Computed values

formula; space group; case; theory; N(E) within ~0.4 eV of EF [states/eV per atom]
1T-titanium diselenide; P-3m1; Ca_Ti defect, 1 out of 9; optB88-vdW; 0.300
hexagonal Zr4SnC2Sb; P-6m2; -; BEEF-vdW; 0.437